{"compound": "Cs2Sr4I9", "space_group": "P-1", "method": "r2SCAN+rVV10", "calculated density [g/cm³]": 4.47, "energy above the lowest-energy combination of other phases [meV/atom]": 41, "cohesive energy of the solid [eV per atom]": 3.30}
{"compound": "Fe2GaIrO6", "space_group": "R3", "method": "r²SCAN", "calculated density [g/cm³]": 7.66, "energy above the lowest-energy combination of other phases [meV/atom]": 100, "cohesive energy of the solid [eV per atom]": 5.11}
{"compound": "La2AgIn3", "space_group": "P3m1", "method": "r²SCAN", "calculated density [g/cm³]": 7.25, "energy above the lowest-energy combination of other phases [meV/atom]": -16, "cohesive energy of the solid [eV per atom]": 3.62, "density of states at the Fermi level [per eV per atom]": 0.12}
{"compound": "CdPO3", "space_group": "R-3", "method": "r2SCAN+rVV10", "calculated density [g/cm³]": 4.86, "energy above the lowest-energy combination of other phases [meV/atom]": 270, "cohesive energy of the solid [eV per atom]": 4.47}
{"compound": "Eu3(PO4)2", "space_group": "R-3m", "method": "PBE", "calculated density [g/cm³]": 2.75, "cohesive energy of the solid [eV per atom]": 5.32, "density of states at the Fermi level [per eV per atom]": 0.60}
{"compound": "molybdenum(III) bromide (MoBr3)", "space_group": "P63/mcm", "method": "r2SCAN+U+rVV10", "calculated density [g/cm³]": 4.66, "energy above the lowest-energy combination of other phases [meV/atom]": 30, "observed": "density = 4.89 g/cm³ (hexagonal, 298 K)"}
{"compound": "terbium chromate(V) (TbCrO4)", "space_group": "P21/c", "method": "r2SCAN+U", "calculated density [g/cm³]": 6.13, "energy above the lowest-energy combination of other phases [meV/atom]": 77}
{"compound": "AgLuTe2", "space_group": "P3m1", "method": "r²SCAN", "calculated density [g/cm³]": 7.22, "energy above the lowest-energy combination of other phases [meV/atom]": 25, "cohesive energy of the solid [eV per atom]": 3.92, "observed": "density = 8.06 g/cm³ (trigonal, CuScS2 type, X-ray)"}
{"compound": "Y5Bi3", "space_group": "I4/mmm", "method": "r2SCAN+rVV10", "calculated density [g/cm³]": 7.39, "energy above the lowest-energy combination of other phases [meV/atom]": 33, "cohesive energy of the solid [eV per atom]": 4.53, "density of states at the Fermi level [per eV per atom]": 0.49}
{"compound": "KSnSb", "space_group": "P63mc", "method": "PBE", "calculated density [g/cm³]": 4.09, "energy above the lowest-energy combination of other phases [meV/atom]": -39, "cohesive energy of the solid [eV per atom]": 2.59}
{"compound": "RhIrIn2", "space_group": "P4/mmm", "method": "PBE", "calculated density [g/cm³]": 12.75, "energy above the lowest-energy combination of other phases [meV/atom]": 41, "cohesive energy of the solid [eV per atom]": 4.64, "density of states at the Fermi level [per eV per atom]": 0.33}
{"compound": "RbMnO2", "space_group": "P21/m", "method": "r2SCAN+U+rVV10", "calculated density [g/cm³]": 4.65, "energy above the lowest-energy combination of other phases [meV/atom]": 48}
{"compound": "CaPb2TeO6", "space_group": "P21/c", "method": "r²SCAN", "calculated density [g/cm³]": 7.84, "cohesive energy of the solid [eV per atom]": 4.43, "observed": "CaPb2TeO6 (monoclinic): density = 7.888 g/cm³ (X-ray density)"}
{"compound": "Cs7Bi5Sb6", "space_group": "R-3m", "method": "r2SCAN+rVV10", "calculated density [g/cm³]": 6.28, "cohesive energy of the solid [eV per atom]": 2.35, "density of states at the Fermi level [per eV per atom]": 0.558}
{"compound": "1212-type TlBa2YCu2O7", "method": "r²SCAN", "calculated density [g/cm³]": 7.21, "energy above the lowest-energy combination of other phases [meV/atom]": -4, "cohesive energy of the solid [eV per atom]": 4.98}
{"compound": "Sb4Si3O12", "space_group": "P-43m", "method": "PBE", "calculated density [g/cm³]": 2.61, "energy above the lowest-energy combination of other phases [meV/atom]": 104, "cohesive energy of the solid [eV per atom]": 5.15}
{"compound": "LiCo6Ge4P2", "space_group": "P6/mmm", "method": "PBE", "calculated density [g/cm³]": 7.35, "energy above the lowest-energy combination of other phases [meV/atom]": 29, "cohesive energy of the solid [eV per atom]": 4.50, "density of states at the Fermi level [per eV per atom]": 0.28}
{"compound": "CsCuSe", "space_group": "Cmcm", "method": "r²SCAN", "calculated density [g/cm³]": 4.15, "energy above the lowest-energy combination of other phases [meV/atom]": -45, "cohesive energy of the solid [eV per atom]": 3.22}
{"compound": "Nb4I9Cl3", "space_group": "P1", "method": "r2SCAN+D4", "calculated density [g/cm³]": 5.29, "energy above the lowest-energy combination of other phases [meV/atom]": 26}
{"compound": "trifluoroarsine (AsF3)", "space_group": "Pnma", "method": "r2SCAN+D4", "calculated density [g/cm³]": 3.47, "energy above the lowest-energy combination of other phases [meV/atom]": -101}
{"compound": "Ba2CoSbO6", "space_group": "I4/mmm", "method": "r²SCAN", "calculated density [g/cm³]": 6.84, "energy above the lowest-energy combination of other phases [meV/atom]": 21, "cohesive energy of the solid [eV per atom]": 5.04}
{"compound": "LaRhBi", "space_group": "Pnma", "method": "PBE", "calculated density [g/cm³]": 9.98, "energy above the lowest-energy combination of other phases [meV/atom]": 21, "cohesive energy of the solid [eV per atom]": 4.92, "density of states at the Fermi level [per eV per atom]": 1.02}
{"compound": "arsenic oxide trifluoride (AsOF3)", "space_group": "R3m", "method": "r2SCAN+D4", "calculated density [g/cm³]": 3.66}
{"compound": "caesium hexafluorotantalate (CsTaF6)", "space_group": "R-3", "method": "r²SCAN", "calculated density [g/cm³]": 4.89, "energy above the lowest-energy combination of other phases [meV/atom]": -64, "cohesive energy of the solid [eV per atom]": 5.28}
{"compound": "iron monosulfide (FeS)", "space_group": "P63mc", "method": "r²SCAN", "calculated density [g/cm³]": 4.92, "cohesive energy of the solid [eV per atom]": 4.28, "observed": "FeS (phase not stated): density = 4.9 g/cm³, cohesive energy = 792 kJ/mol (heats of formation)"}
{"compound": "NbRuAs", "space_group": "Pnma", "system": "no spin", "method": "r²SCAN", "calculated density [g/cm³]": 9.72, "cohesive energy of the solid [eV per atom]": 5.76, "density of states at the Fermi level [per eV per atom]": 0.24}
{"compound": "CrNiSi", "space_group": "Pnma", "system": "non-spin-polarized", "method": "r²SCAN", "calculated density [g/cm³]": 6.76, "cohesive energy of the solid [eV per atom]": 4.48, "density of states at the Fermi level [per eV per atom]": 1.12}
{"compound": "LiGdO2", "space_group": "Cmc21", "method": "r²SCAN", "calculated density [g/cm³]": 7.21, "energy above the lowest-energy combination of other phases [meV/atom]": 47, "cohesive energy of the solid [eV per atom]": 5.85}
{"compound": "RbCaI3", "space_group": "Pnma", "method": "r2SCAN+rVV10", "calculated density [g/cm³]": 4.12, "energy above the lowest-energy combination of other phases [meV/atom]": -18, "cohesive energy of the solid [eV per atom]": 3.30}
{"compound": "lithium tetrafluoroaurate (LiAuF4)", "space_group": "C2/c", "method": "r²SCAN", "calculated density [g/cm³]": 6.22, "energy above the lowest-energy combination of other phases [meV/atom]": 30, "cohesive energy of the solid [eV per atom]": 3.31}
{"compound": "TiFeCoGe", "space_group": "P4/nmm", "method": "r²SCAN", "calculated density [g/cm³]": 7.98, "energy above the lowest-energy combination of other phases [meV/atom]": 73, "cohesive energy of the solid [eV per atom]": 4.87, "density of states at the Fermi level [per eV per atom]": 0.26}
{"compound": "K3NpMo2O10", "space_group": "P-1", "method": "r²SCAN", "calculated density [g/cm³]": 4.15, "energy above the lowest-energy combination of other phases [meV/atom]": -16, "cohesive energy of the solid [eV per atom]": 5.43}